When CuSnZr2 in P4/mmm (using the Ti2CuSn cell parameters) is calculated with HSE12s, the electronic density of states near the Fermi level (within about 0.2 eV) is 0.605 states/eV per atom. When Hf2MoSi6 in C222 is calculated with rSCAN, the electronic density of states near the Fermi level (within about 0.2 eV) is 0.226 states/eV per atom. We ran PBEsol on CuNi2Ru in P-6m2 and found that its electronic density of states near the Fermi level (within about 0.2 eV) is 1.094 states/eV per atom, its mean Fermi velocity ⟨vF⟩ is 3.153 10⁵ m/s, its Voigt–Reuss–Hill shear modulus is 94.87 GPa, its Hill Young's modulus EH is 250.4 GPa, its single-crystal elastic constant C11 is 379.5 GPa and its single-crystal elastic constant C12 is 169.9 GPa. When ordered Al0.5Ga0.5 in P-6m2 is calculated with HSE03, the electronic density of states near the Fermi level (within about 0.2 eV) is 0.380 states/eV per atom. We ran HSE06 on Lu2N in P-3m1 (on the lattice of Y2N) and found that its electronic density of states near the Fermi level (within about 0.2 eV) is 0.747 states/eV per atom and its mean Fermi velocity ⟨vF⟩ is 3.304 10⁵ m/s. We ran HSE06 on CrV4W in P4/mmm and found that its electronic density of states near the Fermi level (within about 0.2 eV) is 0.976 states/eV per atom. We ran HSE06 on AuInSn2 in P4/mmm and found that its electronic density of states near the Fermi level (within about 0.2 eV) is 0.342 states/eV per atom and its mean Fermi velocity ⟨vF⟩ is 12.28 10⁵ m/s. We ran PBEsol on BaCuGa2Zn in I-4m2 and found that its electronic density of states near the Fermi level (within about 0.2 eV) is 0.633 states/eV per atom, its isotropically averaged Drude plasma energy is 4.815 eV, its ab-plane unscreened plasma frequency is 4.686 eV, its c-axis unscreened plasma energy is 5.063 eV, its ρ × λ (directional average) is 13.15 10⁻¹⁶ Ω m² and its product of resistivity and electron mean free path in the ab plane is 12.63 10⁻¹⁶ Ω m². When Nb5Ta2 in R-3m is calculated with r2SCAN, the electronic density of states near the Fermi level (within about 0.2 eV) is 1.383 states/eV per atom. When CuIn3La4 in Pmm2 (under uniaxial strain of +1% in the [010] direction, other dimensions fixed) is calculated with r2SCAN, the electronic density of states near the Fermi level (within about 0.2 eV) is 0.834 states/eV per atom, the E_strained − E_unstrained is 0.624 meV per atom and the stress along the uniaxial loading direction (positive for tension) is 0.671 GPa. We ran LAK on GeSiTi in P4/mmm and found that its electronic density of states near the Fermi level (within about 0.2 eV) is 0.676 states/eV per atom. We ran r²SCAN+rVV10 on Sn4CdSeTe4 in R3m (on the lattice of Sn4GeSeTe4) and found that its electronic density of states near the Fermi level (within about 0.2 eV) is 0.116 states/eV per atom. We ran optB88-vdW on RhTi2 in I4/mmm (under biaxial strain of +1% in the (100) plane) and found that its electronic density of states near the Fermi level (within about 0.2 eV) is 0.501 states/eV per atom, its mean Fermi velocity ⟨vF⟩ is 4.000 10⁵ m/s, its E_strained − E_unstrained is 2.775 meV per atom and its average in-plane normal stress (+ tensile, − compressive) is 2.751 GPa. We ran LDA on Mg5Au3 in Cmmm and found that its electronic density of states near the Fermi level (within about 0.2 eV) is 0.283 states/eV per atom. When Fe5NiGa2 in I4/mmm (-2% biaxial strain in the (100) plane) is calculated with r2SCAN, the electronic density of states near the Fermi level (within about 0.2 eV) is 0.524 states/eV per atom, the spin polarization around the Fermi energy is -60.23 %, the largest atomic spin magnetic moment is 2.657 μB, the E_strained − E_unstrained is 11.47 meV per atom and the average in-plane normal stress (+ tensile, − compressive) is -8.090 GPa. We ran HSE06 on Cu2PtTi in I4/mmm and found that its electronic density of states near the Fermi level (within about 0.2 eV) is 0.527 states/eV per atom and its mean Fermi velocity ⟨vF⟩ is 4.097 10⁵ m/s.